Computed values

ZrPd2Si2 (space group Cmc21); r2SCAN meta-GGA; bare intraband plasma frequency ħω_p 3.15 eV; lowest of the three principal unscreened plasma energies 2.80 eV; energy of the lowest plasmon mode 17.91 eV; solar absorptance at zero transmittance 46 %; luminous transmittance of a 10 nm thick film 29 %; hyperbolic window width 0.00 eV
triclinic C10H7Br3N2O (space group P-1); r2SCAN + spin-orbit coupling; spin splitting of the valence band 0.00 meV; valence-band spin-splitting coefficient α 0.00 eV Å; magnitude of the conduction-band spin splitting 0.00 meV; linear spin-splitting coefficient of the conduction band 0.00 eV Å
Ca3Cu2Zn3 (space group Cmcm); r2SCAN meta-GGA; Cu–Zn nearest-neighbor distance 2.52 angstrom; Ca–Zn nearest-neighbor distance 3.01 angstrom; Ca–Cu nearest-neighbor distance 3.05 angstrom
ferroelectric orthorhombic hafnium oxide; r2SCAN shifted to the HSE06 gap; direct-transition absorption onset at α = 1 × 10⁴ cm⁻¹ 6.42 eV; calculated blueshift of the absorption onset from the bandgap 0.33 eV; direct-transition absorption onset at α = 10 × 10⁴ cm⁻¹ 6.70 eV; direct optical absorption coefficient α at λ = 589 nm 0.00 per μm; theoretical maximum power conversion efficiency of a 0.5 μm thick solar cell from direct absorption 0.0 %